Simulation summary

LiTlF4 in R-3m was studied in DFT-LDA, where its theoretical bandgap energy equals 2.30 eV.